Calculations on (100) cleavage through a layer of substitutional Sn on Fe sites in Fe (elemental iron) (space group Im-3m, No. 229) (3.22 Sn atoms/nm² (1 per 4 primitive surface cells), charge-neutral supercell, cleaved between atomic layers 1.39 Å apart) with r2SCAN on rescaled PBEsol geometries (remark: not checked against measurements) yield a change in rigid work of separation per Sn atom relative to the pure crystal of -1.30 eV, a σ_max of the rigid traction–separation curve (estimated at the PBEsol peak position) of 26.3 GPa and an estimated change in peak cohesive stress (σ_max − σ_max,pure)/σ_max,pure at the PBEsol peak-traction opening of -18.6 %.
With PBEsol on rescaled r2SCAN geometries, we obtain for (10-10) cleavage through a layer of substitutional Sn on Al sites in AlN (aluminium nitride) (space group P63mc, No. 186) (wurtzite phase, Sn areal density 1.62 nm⁻², i.e. 1 per 4 in-plane primitive cells, no net charge, cleavage between atomic layers separated by 1.79 Å, mixed Al/N termination on each side) (remark: not checked against measurements) a change in rigid work of separation per Sn atom relative to the pure crystal of -2.66 eV, a σ_max of the rigid traction–separation curve (estimated at the r²SCAN peak position) of 37.4 GPa and a peak traction change Δσ_max/σ_max,0 relative to the pure crystal (estimated at the r²SCAN peak opening) of -11.2 %.